[r2SCAN] cadmium telluride (F4̄3m), pure shear stress on the (110) plane in the [11̄0] direction (remark: past the first instability in r2SCAN): relative volume change at 49% shear strain = -9.8 %, relative volume change at 52.5% shear strain = -11.0 %, relative volume change at 56% shear strain = -12.2 %, relative volume change at 59.5% shear strain = -13.4 %, relative volume change at 61.3% shear strain = -13.9 %, relative volume change at 63% shear strain = -14.3 %
[RPBE on r2SCAN geometries] zirconium diboride (P6/mmm), Bi diffusion via vacancies, replacing zirconium, with a zirconium-site vacancy as its partner (remark: the same calculation in r2SCAN missed its lab check; may not be converged with the cell's size; an upper bound): Q at fixed vacancy concentration = 4.76 eV
[LAK on r2SCAN geometries] amorphous indium-zinc oxide (5:1 In:Zn), O atom (bonded to 2 In and 1 Zn; 2.66 Å from the defect) at an O vacancy holding two H (charge 0; as two H on metals; the missing O was bonded to 3 In; nearest metals In at 2.0 Å, In at 2.3 Å, In at 2.5 Å, Zn at 2.9 Å and In at 3.4 Å) (remark: such values missed their lab check; a learned potential made the glass): electric quadrupole coupling constant C_Q of the O-17 nucleus = 4.34 MHz
[G0W0@ωB97X-D3(BJ)//ωB97X-D3(BJ)] gaseous ZnHEt, name: ethylhydridozinc (remark: not checked against measurements): binding energy of occupied level 8 counted down from the HOMO, degenerate levels counted once = 16.9 eV, binding energy of occupied level 9 counted down from the HOMO, degenerate levels counted once = 20.0 eV, binding energy of occupied level 10 counted down from the HOMO, degenerate levels counted once = 23.8 eV
[ωB97X-D3(BJ)] gaseous Ir(C2H5)Cl3I: dipole moment = 4.43 D
[harmonic transition-state theory on RPBE//rev-vdW-DF2] decomposition of surface-bound HCOOH to surface-bound CHOH and O on Rh(111) with 3.0 coadsorbed PF₃ per nm², periodic surface cell of 1.01 square nanometres (remark: the barrier may be too high, as the path starts above the reactants' lowest state): base-10 logarithm of the forward reaction rate constant in s⁻¹ at 200 °C = -1.4, base-10 logarithm of the forward reaction rate constant in s⁻¹ at 300 °C = 1.0, base-10 logarithm of the forward reaction rate constant in s⁻¹ at 400 °C = 2.7
[HISS] threefold-coordinated Si atom with one dangling bond and three C neighbours, near the interface between SiO₂ and 4H-SiC(112̄0), 0.8 Å into the 4H-SiC from interface 2, total charge -1, reaction: Si-H → H in one of that atom's back bonds (remark: one path at one site in one model; the same calculation in HSE06 missed its lab check): reverse activation energy = 0.26 eV
[r2SCAN molecular dynamics] F/Si(100)-(2×1) (two F per dimer, one on each atom), one impact of a neutral 5 eV Cl atom, incident along the surface normal, aim point 0.1 Å from the topmost Si, trajectory 0.59 Å from F (1.5 Å above the top) and 0.10 Å from a top Si, T = 0 K, depth measured down from the topmost host atom (negative above) (remark: one trajectory, not a mean): kinetic energy (KE) of the substrate atoms at a simulation time of 1.3 fs = 0.00 eV, kinetic energy (KE) of the substrate atoms at a simulation time of 13.2 fs = 0.00 eV, kinetic energy (KE) of the substrate atoms at a simulation time of 25.4 fs = 0.04 eV, kinetic energy (KE) of the substrate atoms at a simulation time of 35.5 fs = 0.87 eV, kinetic energy (KE) of the substrate atoms at a simulation time of 42.6 fs = 2.47 eV, kinetic energy (KE) of the substrate atoms at a simulation time of 67.6 fs = 3.25 eV
[r2SCAN+rVV10] NH₂/NH-terminated β-Si₃N₄(0001) (6.0 NH₂ nm⁻², 6.0 NH nm⁻²), band of the Si-N stretch of NH2 bonded to Hf and Si (the higher in wavenumber of 2 such; one mode per cell) at the reacting site before the step N-HfCl2(NH2)* + NH3 → N-HfCl(NH2)2* + HCl (earlier: HfCl4 binds at N-H and loses Cl as HCl, then NH3 replaces the grafted group's Cl with NH2, releasing HCl), slab model with a cell area of 1.5 nm² (remark: such values missed their lab check in r2SCAN+rVV10): harmonic frequency = 843 cm-1
[r2SCAN with HSE06 band edges] Aurivillius-phase SrBi2Ta2O9 (Cmc21), Ce on Ta's site (remark: not checked against measurements): highest stable charge state = 1 e, lowest charge state that is stable = -1 e
[RPBE//rev-vdW-DF2] reaction SiH₃Cl* → SiH₂Cl* + H* on Ni-terminated δ-Ni₂Si(100) (axes b < a < c) precovered with 5.7 CO per nm², periodic surface cell of 1.05 square nanometres (remark: not checked against measurements; the layer rearranges into a higher form than its reference, and a lower one may exist; it may split as it lands): energy of reaction with all species adsorbed separately = 0.09 eV
[DD-PBE0 on HSE06 geometries] cubic Y2O3 (Ia-3), Ca on Y's site next to Zr on Y's site, charge -1, spin 1/2, on the Y site with 6 O at a mean 2.28 Å and the Y site with 6 O at a mean 2.28 Å, about C1 symmetry, nucleus: Y with 6 O at 2.24 to 2.39 Å, 3.8 Å from the atom with the most spin: spin density integrated over the atom's Voronoi cell = 0.124 electrons
[RPBE-D3(0) on r2SCAN+rVV10 geometries] one Cl atom on free-standing monolayer 1H-WS2 with one S vacancy in the upper face (remark: r2SCAN+rVV10 missed the one such barrier measured; bonds of the sheet break open; the atom probably desorbs more easily than it passes; partly strain, at r2SCAN+rVV10's lattice constant): penetration barrier from the landing site, approaching from above = 7.61 eV, penetration barrier from the lower side, relative to the initially adsorbed state = 6.04 eV
[harmonic transition-state theory on optB88-vdW//rev-vdW-DF2] the reaction Mo(C6H6)2* → Mo(C6H6)* + C6H6* on Mo(110) precovered with 11.4 O per nm², 1.75 nm² cell (remark: the same calculation in rev-vdW-DF2 missed its lab check on clean surfaces' barriers; the layer rearranges into a higher form than its reference, and a lower one may exist; the layer has a lower arrangement that the search missed; the path may rise further; only an estimate, as no saddle converged): log₁₀(k_−1/s⁻¹), reverse step, per site with θ = 1 for each reacting adsorbate, T = 300 °C = 0.9
[LDA on r2SCAN+rVV10 geometries] wurtzite-type Al₀.₆₇Sc₀.₃₃N(0001) capacitor with Ti-terminated TiN(111) electrodes at zero bias, 8 cation planes thick, ordered alloy with zigzag chains of the rarer cation, rock-salt TiN strained to fit the film, single domain, with 1/3 O added for each outermost cation at its top interface, polarized away from the top interface (remark: not checked against measurements; the electrode is strained by up to 5.6%; an interface reacted; includes any change in the interface's reconstruction): excess-oxygen formation energy at the initially stoichiometric interface (uncorrected, chemical potential set by O₂ at 0 K) = -4.72 eV per O added
[ωB97X-D3(BJ)] the transition state of the gas-phase protolysis Al(CH3CH(CH3)O)(CH3)2 + CH3SH → Al(CH3S)(CH3)2 + CH3CH(CH3)OH, singlet path: length of the developing hydrogen–oxygen bond = 1.35 Å, H–O Mayer bond order (forming bond) = 0.27
[r2SCAN] amorphous In-Ga-Zn-O (In:Ga:Zn = 2:3:1), O atom (bonded to 2 In and 2 Ga at 1.87 to 2.18 Å), quenched, defect-free, sample ID 4 (remark: such values missed their lab check; a learned potential made the glass): electric quadrupole coupling constant C_Q of the O-17 nucleus = 2.08 MHz, quadrupolar asymmetry = 0.56
[binary-encounter-Bethe (BEB) theory on G0W0 levels//ωB97X-D3(BJ)] gaseous PtCpMe3, name: (cyclopentadienyl)trimethylplatinum (remark: not checked against measurements): electron-impact ionization rate constant (Maxwellian EEDF, Te = 2 eV) = 1.3e-15 m³/s, electron-impact ionization rate constant (Maxwellian EEDF, Te = 3 eV) = 8.5e-15 m³/s, electron-impact ionization rate constant (Maxwellian EEDF, Te = 5 eV) = 4.8e-14 m³/s, electron-impact ionization rate constant (Maxwellian EEDF, Te = 10 eV) = 2.3e-13 m³/s
[r2SCAN] amorphous In-Ga-Zn oxide (In:Ga:Zn = 3:1:1), O atom (bonded to 2 In and 1 Ga; 3.58 Å from the defect) at an O vacancy (charge +2; the missing O was bonded to 3 In and 1 Zn; nearest metals Zn at 2.1 Å, In at 2.3 Å, In at 2.4 Å, In at 2.6 Å and Ga at 3.8 Å) (remark: not checked against measurements; a learned potential made the glass; without the cell's charged background, about 0.2 eV higher per unit of positive charge; with the core hole its sign may differ): initial-state chemical shift of the O 1s binding energy from its mean in the defect-free film = 0.44 eV, initial-state O 1s core-level binding energy shift relative to the same atom in the defect-free structure = 0.29 eV
[DLPNO-CCSD(T)/CBS//B3LYP-D4 plus ωB97M-V/SMD solvation] Si nitride Si-N scission by HF (SiF₃-N(SiH₃)₂ cluster, aqueous phase), associative pathway, 2 additional explicit waters, etchant concentration 1 mol/L (remark: this method missed its lab check): Gibbs energy ΔG at 25 °C of the third intermediate (an adduct) referenced to infinitely separated reactants = -14.2 kJ mol⁻¹, G_rel of the product complex (25 °C, reference: infinitely separated reactants) = -25.8 kJ mol⁻¹
[r2SCAN] amorphous Ga₂O₃, 12 O atoms (those within 4 Å of the defect) at an O vacancy (charge 0; the missing O was bonded to 3 Ga; nearest metals Ga at 1.5 Å, Ga at 1.6 Å, Ga at 2.1 Å, Ga at 3.2 Å and Ga at 3.4 Å) (remark: not checked against measurements; a learned potential made the glass): mean O 1s binding energy shift in the initial-state approximation, relative to the same atoms without the defect = 0.09 eV
[r2SCAN on HSE06 geometries] carbon (Fd3̄m), substitutional Zn dopant (Zn_C), charge 0, spin 1, about C2v symmetry, nucleus: C with 4 C at 1.49 to 1.56 Å, 1.49 Å from the atom with the most spin, mean of 4 alike (remark: in a test radical the isotropic part was over 25% off the all-electron value): ¹³C isotropic hyperfine parameter a_iso = -7.11 MHz, dipolar ¹³C hyperfine coupling constant T (A∥ = a_iso + 2T) = 1.17 MHz
[PBE0-D3(BJ) on r2SCAN+rVV10 geometries] amorphous Zr2Al2O7, reaction Zr-O + H2 → Zr-H + H-O of one molecule with one Zr-O bond, at one 2 Å bond picked for a low product, with the attacked Zr bonded to 6 O, and the leaving O to 3 Zr at angles of 103° and 126° to the bond (remark: not checked against measurements; a learned potential made the glass; other bonds change too; the search is unsure in glasses with a metal): energy of the pre-reaction complex relative to the gas-phase molecule and the bare glass = 0.53 eV
[rev-vdW-DF2] one Nb atom filling a single Ti vacancy 0.8 Å beneath the Si/Ti-terminated (210) facet of TiSi, lattice constants b < c < a (remark: this method missed its lab check on pure metals): substitution energy of Nb for Ti relative to bulk Nb and bulk Ti = 0.21 eV, E_segr from a like site at 5.1 Å depth to this site (negative if exothermic) = -0.06 eV
[PBEsol] Mn at the Mo(110)/Ti(0001) coincidence interface, 1 solute per 1.05 nm², 15:14 surface unit cell match, twist angle 0.4°, Ti strain 1.4% and -0.6% (remark: not checked against measurements; an idealized interface, with no sites tried inside the Ti; the partner has distorted): segregation energy at the most stable site, relative to a substitutional site in bulk Mo (negative = favorable segregation) = -1.86 eV
[CCSD(T)//ωB97X-D3(BJ)] the gas-phase protolysis TaF5 + HBr → TaBrF4 + HF (remark: the same calculation in ωB97M-V missed its lab check on transition metals' reaction enthalpies): reaction enthalpy ΔHr (298 K) = 33.4 kJ mol⁻¹
[optB88-vdW//rev-vdW-DF2] surface reaction AlClI₂* → AlClI* + I* on aluminum-terminated D023-ZrAl₃(110) (remark: the same calculation in rev-vdW-DF2 missed its lab check; the saddle is mainly another motion than the bond's breaking): transition-state energy relative to the adsorbed reactant = 0.02 eV, ETS − E(gas-phase reactant) = -2.45 eV
[HSE06-D3(BJ) on r2SCAN+rVV10 geometries] a bilayer of BiTeCl (Te-Bi-Cl from the bottom) in AbC BaC stacking, sites lettered from the bottom, anions in capitals (remark: not checked against measurements): electrostatic potential step Δφ across the slab (vacuum above minus below) = -2015.4 mV
[PBEsol] NiAl (Pm-3m), adsorbed atomic N on the (110) surface, unreconstructed, with the step along [1-11], on the vicinal (5 4 -1) surface with terraces 10.5 Å wide, one N per 9.9 Å of step, with N in the terrace's middle, bonded to 2 Al of the terrace and 2 Ni of the terrace: Δz above the unrelaxed top layer of the terrace = 0.30 Å, d_min(N-Al) = 1.80 Å
[HSE06] IGZO (P2/m), W–N defect pair (W_In–N_O), Ga and Zn ordered in rows, charge +1, spin 1/2, on the In site with 6 O at a mean 2.19 Å and the O site with 1 Ga and 3 In at a mean 2.15 Å, about Cs symmetry, nucleus: N with 1 W at 1.80 Å, 1 Ga at 2.04 Å and 2 In at 2.37 Å, part of the defect, 1.8 Å from the atom with the most spin (remark: sensitive to the k-mesh): ¹⁴N isotropic hyperfine coupling constant = -3.43 MHz, ¹⁴N anisotropic hyperfine constant b (A∥ = a + 2b) = 1.43 MHz, CQ(¹⁴N) = -1.98 MHz, η_EFG = 0.22, spin density integrated over the atom's Voronoi cell = -0.036 electrons, s-orbital spin population in the atom's PAW sphere = -0.002 electrons
[DD-r2SCAN] MgO (Fm-3m), Ga on Mg's site next to Li on Mg's site, in its lowest form at each charge (remark: the pair may not be bound; not checked against measurements): lowest principal value of the force dipole tensor at defect charge q = -2, Fermi level at the top of the valence band (positive when it dilates the crystal) = 17.3 eV, intermediate principal value of the elastic dipole tensor (positive = expansive) for charge state -2, Fermi level at the VBM = 18.4 eV, maximum principal elastic dipole, charge -2, EF − E_VBM = 0 (positive for expansion) = 18.9 eV
[HSE06] near-interfacial O_i defect in an a-Al₂O₃/a-In₃GaZn₂O₈ stack, 2.6 Å past interface 2 into the amorphous In₃GaZn₂O₈, for q = +1 bound to 1 O + 1 Zn, for q = -2 bound to 1 Ga + 1 In + 1 Zn (remark: one site in one model; its depth differs with its charge; this method missed its lab check): isotropic O-17 hyperfine coupling constant of the atom with the largest spin density, charge state -1 = -42.2 MHz